formula & space group & case & functional & remark & ΔE_sub [eV] \\
\hline
alpha-divanadium pentoxide & Pmmn, No. 59 & O-site As (1-fold site), on 1 of 20 sublattice sites & r²SCAN & doubtful & 2.2 \\
V4MoAl & P4/mmm, No. 123 & Al-site Tl, on 1 of 4 sublattice sites & r²SCAN & doubtful & 1.8 \\